{"formula": "ZnSe (zinc selenide)", "case": "hydrogen at an interstitial site (Hᵢ), q = +1", "xc": "r2SCAN meta-GGA", "d_NN(H–Se) [Å]": 1.48, "d_NN(H–Zn) [Å]": 2.09, "2nd to 4th shortest H–Zn interatomic distance [Å]": 3.18, "2nd to 4th shortest H–Se interatomic distance [Å]": 3.25}